DFT results

Fr5HF4 (No. 87), (0 0 1) surface, 6.1 Å thick
functional: r2SCAN
electron affinity: 0.38 eV

Ca2CdAsBi (No. 36), (1 0 0) surface, 6.7 Å thick
functional: HISS+SOC
electron affinity: 3.64 eV